Computed values

Crystal & Symmetry & Case & Method & Result \\
\hline
Te2SeO7 & Pmn21 & substitutional antimony on the tellurium site (SbTe) & the study of a defect (r2SCAN+rVV10, along one configuration coordinate) & Huang–Rhys parameter S of the defect center 17.9; acceptor-related photoluminescence bandwidth (room temperature) 0.682 eV \\
Mg4CdSe5 & P3m1 & Ge on Se's site & the study of a defect (r2SCAN+rVV10, along one configuration coordinate) & Huang–Rhys parameter S of the defect center 138.3 \\
Ag3AsSe4 & Pmn21 & substitutional palladium on the silver site (PdAg) & the study of a defect (r2SCAN+rVV10, along one configuration coordinate) & Huang–Rhys parameter S of the defect center 5.6; acceptor-related photoluminescence bandwidth (room temperature) 0.18 eV \\
Ca2LaAgF8 & I4/mmm & substitutional sodium on the calcium site (NaCa) & the study of a defect (r2SCAN, along one configuration coordinate) & Huang–Rhys parameter S of the defect center 38.1; acceptor-related photoluminescence bandwidth (room temperature) 0.783 eV \\